Computed values

## OOH adsorbed at Ru(0001) with 3.1 nm⁻² of pre-adsorbed Me-amd, 1.59 nm² cell, Me-amd: N,N'-dimethylacetamidinate
optB88-vdW//rev-vdW-DF2 results
remark: the same calculation in rev-vdW-DF2 missed its lab check on clean surfaces; an adsorbed state may be short-lived
formation energy relative to H2O(g) and H2(g): 2.76 eV

## CH2C* on Al-terminated Ni2Al3(10-11)
r2SCAN+rVV10//rev-vdW-DF2 results
remark: the same calculation in rev-vdW-DF2 missed its lab check
formation energy relative to CH4(g) and H2(g): 1.81 eV